[DFT (r2SCAN)] cubic As3Zr4 (No. 220): electronic density of states near the Fermi level (within about 0.4 eV) = 0.605 states/eV per atom
[hybrid DFT (HSE06)] tetragonal AlCu2Ta (No. 99): electronic density of states near the Fermi level (within about 0.4 eV) = 0.295 states/eV per atom
[AM05] hexagonal Rh3W (No. 194), Sr-on-Rh substitution, 5.56% Sr: electronic density of states near the Fermi level (within about 0.4 eV) = 0.794 states/eV per atom
[N12] tetragonal Ge3Ir4La2Zn (No. 115): electronic density of states near the Fermi level (within about 0.4 eV) = 0.571 states/eV per atom
[DFT (r2SCAN)] monoclinic Co2Ni4Pt3 (No. 12), neutral Pt monovacancy (next to 3 Co, 7 Ni and 2 Pt), 36-atom cell: electronic density of states near the Fermi level (within about 0.4 eV) = 0.905 states/eV per atom, spin polarization near the Fermi level = -67.25 %, total magnetization of the cell = 32.54 μB, largest on-site spin moment = 2.118 μB
[hybrid DFT (HSE06)] orthorhombic PSe2Sr4 (No. 63), Te-on-P substitution, 1 in 6: electronic density of states near the Fermi level (within about 0.4 eV) = 0.366 states/eV per atom
[vdW-DF-cx] hexagonal Mg3Pd2PtZn3 (No. 189), neutral interstitial O, 27-atom cell: electronic density of states near the Fermi level (within about 0.4 eV) = 0.300 states/eV per atom
[WC] orthorhombic Cu5Ni3 (No. 65) (remark: doubtful: the average over energy may be far from the value at the Fermi level itself, and can even change the other way): electronic density of states near the Fermi level (within about 0.4 eV) = 1.109 states/eV per atom
[DFT-PBEsol] trigonal In3Pt2 (No. 164): electronic density of states near the Fermi level (within about 0.4 eV) = 0.239 states/eV per atom
[optB86b-vdW] trigonal HfN6NbZr4 (No. 156): electronic density of states near the Fermi level (within about 0.4 eV) = 0.347 states/eV per atom
[hybrid DFT (HSE06)] tetragonal PdRh2Zn3 (No. 123), neutral Zn monovacancy (8-fold site), 24-atom cell: electronic density of states near the Fermi level (within about 0.4 eV) = 0.361 states/eV per atom
[AM05] tetragonal Ca2SrZn2 (No. 127): electronic density of states near the Fermi level (within about 0.4 eV) = 0.790 states/eV per atom